First-principles data

Formula, Case, Method, Remark, Result
additional O atom in a-Ti₃₅Si₂₂N₄₃, "in one cell, at the highest saddle of the easiest endless path, with nearby atoms Si 1.83, Ti 1.94, Ti 2.04, Ti 2.13 Å away, without zero-point energy", RPBE on rescaled r2SCAN geometries, not checked against measurements; for H in metallic glasses such barriers are mostly above the measured ones; a learned potential made the glass, overall activation barrier per atom for permeation from triplet O₂ in the gas phase -1.40 eV; diffusion energy barrier 1.84 eV
additional N atom in a-WSi₂, "in one cell, at the highest saddle of the easiest endless path, with nearby atoms Si 1.75, Si 1.77, W 1.98 Å away, without zero-point energy", RPBE on rescaled r2SCAN geometries, not checked against measurements; for H in metallic glasses such barriers are mostly above the measured ones; a learned potential made the glass, "Ea,perm (per atom, vs. N₂ gas) 1.75 eV; diffusion energy barrier 2.11 eV"